{"formula": "tetragonal Ni1 Pd3 Pt2", "sg": "No. 123", "case": "H interstitial", "xc": "DFT (r2SCAN)", "binding energy for single-H insertion [eV]": 0.07, "ΔV_rel(H_i) [Å^3]": 3.6, "total magnetic moment of the cell with one extra H atom relative to the pristine cell [Bohr magnetons]": -1, "decrease in total magnetic moment on adding one H atom [Bohr magnetons]": 1.00}
{"formula": "orthorhombic Ca1 La1 Pd2", "sg": "No. 26", "case": "H interstitial", "xc": "DFT (r2SCAN)", "binding energy for single-H insertion [eV]": 0.38, "ΔV_rel(H_i) [Å^3]": 1.9, "total magnetic moment of the cell with one extra H atom relative to the pristine cell [Bohr magnetons]": 0.00}
{"formula": "Zr3Os3SiP2", "sg": "P-62m", "case": "interstitial H", "xc": "DFT (r2SCAN)", "binding energy for single-H insertion [eV]": -0.67, "ΔV_rel(H_i) [Å^3]": 2.1, "total magnetic moment of the cell with one extra H atom relative to the pristine cell [Bohr magnetons]": 0.00}
{"formula": "monoclinic Ge8 Pt7 Sc16", "sg": "No. 6", "case": "H interstitial", "xc": "DFT (r2SCAN)", "binding energy for single-H insertion [eV]": 1.05, "ΔV_rel(H_i) [Å^3]": 1.3, "total magnetic moment of the cell with one extra H atom relative to the pristine cell [Bohr magnetons]": -1.62}
{"formula": "LiCrTe2", "sg": "R-3m", "case": "interstitial H", "xc": "r2SCAN+rVV10", "binding energy for single-H insertion [eV]": -1.31, "ΔV_rel(H_i) [Å^3]": 1.7, "total magnetic moment of the cell with one extra H atom relative to the pristine cell [Bohr magnetons]": 1}
{"formula": "tetragonal Cu1 Hg1 Pd6 Rh1 Ru1 Sc10", "sg": "No. 99", "case": "H interstitial", "xc": "DFT (r2SCAN)", "binding energy for single-H insertion [eV]": 0.55, "ΔV_rel(H_i) [Å^3]": 2.5}
{"formula": "cubic Ni2 Si1 Zn1", "sg": "No. 225", "case": "H interstitial", "xc": "DFT (r2SCAN)", "remark": "in a cell of 16 atoms", "binding energy for single-H insertion [eV]": -1.19, "ΔV_rel(H_i) [Å^3]": 5.1}
{"formula": "tetragonal As8 Ga6 Mg3", "sg": "No. 111", "case": "H interstitial", "xc": "DFT (r2SCAN)", "binding energy for single-H insertion [eV]": -1.29, "ΔV_rel(H_i) [Å^3]": 12.0, "total magnetic moment of the cell with one extra H atom relative to the pristine cell [Bohr magnetons]": 0.00}
{"formula": "monoclinic Al4 B2 Mg1 O10", "sg": "No. 14", "case": "H interstitial", "xc": "DFT (r2SCAN)", "binding energy for single-H insertion [eV]": -3.71, "ΔV_rel(H_i) [Å^3]": 3.1, "total magnetic moment of the cell with one extra H atom relative to the pristine cell [Bohr magnetons]": 1}
{"formula": "trigonal B6 Nb1 Ta2", "sg": "No. 164", "case": "H interstitial", "xc": "DFT (r2SCAN)", "binding energy for single-H insertion [eV]": -0.46, "ΔV_rel(H_i) [Å^3]": 1.2, "total magnetic moment of the cell with one extra H atom relative to the pristine cell [Bohr magnetons]": 0.00}
{"formula": "W2B3", "sg": "Cmcm", "case": "interstitial H", "xc": "DFT (r2SCAN)", "binding energy for single-H insertion [eV]": -1.84, "ΔV_rel(H_i) [Å^3]": 3.2, "total magnetic moment of the cell with one extra H atom relative to the pristine cell [Bohr magnetons]": 0.00}
{"formula": "sanbornite (barium disilicate)", "case": "H interstitial", "xc": "DFT (r2SCAN)", "binding energy for single-H insertion [eV]": -2.32, "ΔV_rel(H_i) [Å^3]": 2.8, "total magnetic moment of the cell with one extra H atom relative to the pristine cell [Bohr magnetons]": 1}
{"formula": "tetragonal Cu1 Mg10 Si1 Y2", "sg": "No. 129", "case": "H interstitial", "xc": "DFT (r2SCAN)", "binding energy for single-H insertion [eV]": 0.85, "ΔV_rel(H_i) [Å^3]": -0.2, "total magnetic moment of the cell with one extra H atom relative to the pristine cell [Bohr magnetons]": 0.00}
{"formula": "tetragonal N5 Ta1 Ti4", "sg": "No. 87", "case": "H interstitial", "xc": "DFT (r2SCAN)", "binding energy for single-H insertion [eV]": -2.23, "ΔV_rel(H_i) [Å^3]": 3.1, "total magnetic moment of the cell with one extra H atom relative to the pristine cell [Bohr magnetons]": 0.00}
{"formula": "Sr2AuAl7", "sg": "P-4m2", "case": "interstitial H", "xc": "DFT (r2SCAN)", "binding energy for single-H insertion [eV]": -0.12, "ΔV_rel(H_i) [Å^3]": 3.0, "total magnetic moment of the cell with one extra H atom relative to the pristine cell [Bohr magnetons]": 0.00}
{"formula": "tetragonal Bi15 Te17 Y16", "sg": "No. 111", "case": "H interstitial", "xc": "r2SCAN+rVV10", "binding energy for single-H insertion [eV]": -0.78, "ΔV_rel(H_i) [Å^3]": 7.1, "total magnetic moment of the cell with one extra H atom relative to the pristine cell [Bohr magnetons]": 0.00}
{"formula": "rock-salt CrN", "sg": "Fm-3m", "case": "interstitial H", "xc": "DFT (r2SCAN)", "remark": "may include the filling of a band", "binding energy for single-H insertion [eV]": -2.09}
{"formula": "rhombohedral Be8 Cu2 Pt1 Zn1", "sg": "No. 160", "case": "H interstitial", "xc": "DFT (r2SCAN)", "remark": "in a cell of 36 atoms", "binding energy for single-H insertion [eV]": -0.89, "ΔV_rel(H_i) [Å^3]": 4.2}
{"formula": "cubic In3 La1", "sg": "No. 221", "case": "H interstitial", "xc": "MS2", "remark": "in a cell of 8 atoms", "binding energy for single-H insertion [eV]": -0.34, "ΔV_rel(H_i) [Å^3]": 5.2}
{"formula": "cubic Ca6 Ge7 Ni16", "sg": "No. 225", "case": "H interstitial", "xc": "DFT (r2SCAN)", "remark": "in a cell of 29 atoms", "binding energy for single-H insertion [eV]": 1.28, "ΔV_rel(H_i) [Å^3]": -2.3}
{"formula": "LaB6", "sg": "Pm-3m", "case": "interstitial H", "xc": "DFT (r2SCAN)", "binding energy for single-H insertion [eV]": -1.51, "ΔV_rel(H_i) [Å^3]": 3.1, "total magnetic moment of the cell with one extra H atom relative to the pristine cell [Bohr magnetons]": 0.00}
{"formula": "Sc3InN4", "sg": "Pm-3m", "case": "interstitial H", "xc": "DFT (r2SCAN)", "remark": "may include the filling of a band", "binding energy for single-H insertion [eV]": -1.36}
{"formula": "orthorhombic Ge6 Pd1 Sc2", "sg": "No. 64", "case": "H interstitial", "xc": "BEEF-vdW", "binding energy for single-H insertion [eV]": -0.54, "ΔV_rel(H_i) [Å^3]": 3.0, "total magnetic moment of the cell with one extra H atom relative to the pristine cell [Bohr magnetons]": 0.00}
{"formula": "Pd20Sn13", "sg": "C2", "case": "interstitial H", "xc": "DFT (r2SCAN)", "binding energy for single-H insertion [eV]": -0.28, "ΔV_rel(H_i) [Å^3]": 4.0, "total magnetic moment of the cell with one extra H atom relative to the pristine cell [Bohr magnetons]": 0.00}